Formula & Symmetry & System & Functional & Remark & Result \\
\hline
bare Ru(0001) & - & reaction RuO4 → RuO3* + O* at a full inhibitor layer of isopropanol (bound by iPrOH → C3H7O* + ½ H2; 3.8 per nm²), less one molecule per cell,, 1.57 nm² cell & r²SCAN+rVV10 & an unconfirmed saddle & shorter of the two Ru-O distances involved in the reaction at the transition state 2.01 Å; longer reacting Ru-O distance at the transition state 2.39 Å \\
cubic V & Im-3m, cubic & diffusion of interstitial N & RPBE + harmonic transition-state theory on rescaled r²SCAN geometries and vibrations & the same calculation in r2SCAN missed its lab check on diffusivities; run without spin, though r2SCAN would give the crystal moments & common logarithm of the diffusion constant in m² s⁻¹ at 100 °C -25.4; common logarithm of the diffusion constant in m² s⁻¹ at 400 °C -17.0; common logarithm of the diffusion constant in m² s⁻¹ at 800 °C -13.2; activation energy for diffusion from the Arrhenius slope at 400 °C 1.39 eV; log₁₀[D₀/(m² s⁻¹)] at 400 °C -6.6 \\